With LDA, we obtain for a substitutional Ga impurity at the Zn site in ordered Mg0.5Zn0.5Sc (space group P4mm) (1 in 8) a density of states within about 0.4 eV of the Fermi level of 0.980 states/eV per atom. With PBEsol, we obtain for HfTi5Ni4Zn2 (space group I4/mmm) a density of states within about 0.4 eV of the Fermi level of 1.095 states/eV per atom. With HSE06, we obtain for ScAsS (space group P4/nmm) a calculated band gap of 0.0 eV. Calculations on NaTiAlTaO6 (space group R3) with PBEsol0 yield a magnetic moment of 0.1 μB/atom. Calculations on Al substituting for Ge (site 2 of 4) in Sn3Ge4 (space group R-3m) (1 in 24) with r²SCAN yield a density of states within about 0.4 eV of the Fermi level of 0.119 states/eV per atom. With r²SCAN, we obtain for a substitutional Bi impurity at the Au site in TiAu2 (space group I4/mmm) (1 in 18) a density of states within about 0.4 eV of the Fermi level of 0.594 states/eV per atom, a spin polarisation near the Fermi level of 38.36 %, a net spin moment of the cell of 6.901 μB and a largest spin moment on one atom of 0.880 μB. Calculations on the (010) face of Cd2HgSeTe2 (space group Cmc21) (11.7 Å film) with HSE12 yield a calculated band gap of 1.9 eV. Calculations on the (10-11) face of CaZn2Sb2 (space group P-3m1) (6.8 Å film) with LDA yield an electron affinity of 3.9 eV. Calculations on a neutral Pt vacancy defect (site 4 of 4) in Ti2Pt9In (space group P4/mmm) (24-atom cell, from the pure elements) with OFR2 (remark: doubtful: it includes the strain energy of another functional's geometry) yield a formation energy of 1.6 eV. With MACE-MPA-0 (machine-learned potential), we obtain for SrMgZnAuGa2 (space group C2/m) a bulk modulus of 52 GPa. With HSE06, we obtain for the (11-20) face of ordered Cs0.8K0.2H (space group R-3m) (6.5 Å film) a calculated band gap of 2.7 eV. Calculations on a neutral Ru vacancy (site 2 of 2) in BiRu2AlO6 (space group R3) (40-atom cell, from the pure elements) with SevenNet-l3i5 (machine-learned potential) yield a formation energy of -1.4 eV. Calculations on the (001) face of CrRh2 (space group Cmcm) (10.5 Å film) with PBEsol yield a work function of 5.1 eV. With r²SCAN, we obtain for F substituting for O in Sr2CuO2Cl (space group R-3m) (1 in 8) a lattice constant a of 4.027 Å, a lattice constant c of 27.57 Å, a mean distance from the doped site to its nearest neighbour of 2.375 Å and a change in volume per atom of 1.223 %. With PBEsol, we obtain for a neutral Cu vacancy defect (site 2 of 2) in MnNiCu2 (space group I-4m2) (32-atom cell) a density of states within about 0.4 eV of the Fermi level of 0.512 states/eV per atom, a spin polarisation near the Fermi level of -0.83 %, a net spin moment of the cell of 31.96 μB and a largest spin moment on one atom of 3.434 μB. Calculations on ordered GaP0.625As0.375 (space group P3m1) with r²SCAN yield a lattice constant a of 3.898 Å and a lattice constant c of 25.72 Å. With HSE12, we obtain for the (010) surface of Fe2Pt2PdNi (space group Cm) (3.8 Å film) a density of states within about 0.2 eV of the Fermi level of 0.302 states/eV per atom, a spin polarisation near the Fermi level of -21.73 % and a largest spin moment on one atom of 3.583 μB. With r²SCAN, we obtain for a substitutional Ba impurity at the K site (site 1 of 2) in RbK2BiI6 (space group R3) (1 in 8) a net spin moment of the cell of 1 μB and a largest spin moment on one atom of 0.169 μB. With r²SCAN, we obtain for Te substituting for Br (site 2 of 2) in Cs4HClBr2 (space group P2/m) (1 in 8) a substitution energy of 3.1 eV. Calculations on a (100) film of Ti2Nb3Ru5 (about 13 Å thick ({211} on the underlying cubic axes)) with HISS yield a calculated band gap of 0.0 eV. With PBEsol, we obtain for the (100) surface of CrAs2 (space group C2/m) (7.6 Å film) a surface energy of 1.1 J/m2. With r2SCAN+SOC, we obtain for Ta2W3Mo4 (space group P-3m1) (remark: doubtful: it includes the strain energy of another functional's geometry) a formation energy of -0.1 eV/atom. Calculations on a substitutional N impurity at the O site (next to 1 Ge) in U2SiGeO8 (space group I-4) (6.25% N) with LDA+U yield a net spin moment of the cell of 7 μB and a largest spin moment on one atom of 1.945 μB. Calculations on a substitutional Sn impurity at the Ga site in a sheet of Ni3GaTe2 (11.1% Sn) with PBEsol yield a density of states within about 0.4 eV of the Fermi level of 0.612 states/eV per atom.